Crystal	Space group	System	Theory	E_surf [J/m2]
Ba8In6O17	C2/m	(010) surface	r2SCAN meta-GGA	0.53
La12Y11InO24(O2)12	Cm	(11-1) surface	r2SCAN meta-GGA	0.95
K₂MgTe₂	No. 72	(010) face	r2SCAN+rVV10	0.23
Sr2Ni9Ge	Cmmm	(021) surface	r2SCAN meta-GGA	1.50
Ba₂CoGe₂O₇	No. 113	(101) face	r2SCAN meta-GGA	0.81
perovskite SrIrO₃	-	(110) face	r2SCAN meta-GGA	1.22
TaV₅C₄	No. 12	(112̄) face	r2SCAN meta-GGA	2.06
Y₂Cu₃Si	No. 25	(102) face	r2SCAN meta-GGA	1.17
CaPd₅As₂	No. 71	(103) face	r2SCAN meta-GGA	0.97
MnFe3	P4/mmm	(101) surface	r2SCAN meta-GGA	2.41
Li₂CuGe	No. 216	(110) face	r2SCAN+rVV10	1.12
Nb₄CuSi	No. 124	(201) face	r2SCAN meta-GGA	2.53
W₂O₅	No. 65	(100) face	r2SCAN meta-GGA	0.93
TiMoTc2	Fm-3m	(211) surface	r2SCAN+rVV10	3.55
ScOsB₂	No. 62	(201) face	r2SCAN meta-GGA	2.60
ZrSn₂F₈	No. 12	(001) face	r2SCAN+rVV10	0.11